- CaMgZn2Ga (space group I-4m2): SG4 density of states within about 0.2 eV of the Fermi level 0.471 states/eV per atom
- ScInAlGaN4 (space group Cm): HSE12s calculated band gap 3.33 eV
- monoclinic Cu2In (space group C2/c, monoclinic), biaxial ε∥ = +2.4%, (010) plane: r²SCAN density of states within about 0.2 eV of the Fermi level 0.270 states/eV per atom, energy relative to the unstrained cell 7.684 meV/atom, mean in-plane stress, positive in tension 3.181 GPa
- LaTiPt2Al (space group I-4m2): GGA-PBEsol formation energy -0.99 eV/atom
- tetragonal LaNiSiN (space group P4/nmm, tetragonal): GGA-PBEsol volume 14.9 Å³/atom
- tetragonal Ba2ScO3F (space group P4/nmm, tetragonal): DSH calculated band gap 6.48 eV
- tetragonal Hf4AgCu (space group P4/mmm, tetragonal): HSE volume 19.9 Å³/atom
- orthorhombic BaMgS2 (space group Cmcm, orthorhombic): r²SCAN lattice constant a 4.145 Å, lattice constant b 14.16 Å, lattice constant c 7.169 Å, density 3.563 g/cm³, mean distance to the nearest neighbour 2.622 Å
- rhombohedral Cd4PbSTe4 (space group R3m, rhombohedral): HSE calculated smallest direct gap 1.195 eV, hole mass (harmonic mean over directions) 0.385 m_e
- fluorite-type SrCl2 (space group Fm-3m): rVV10 (remark: without LO-TO splitting) highest zone-center phonon 185 cm-1
- trigonal ZrW2SSe5 (space group P3m1, trigonal): HSE calculated band gap 0.00 eV
- IrAgCu2 (space group P4/mmm): MVS density of states within about 0.2 eV of the Fermi level 0.825 states/eV per atom, mean Fermi velocity 3.709 10⁵ m/s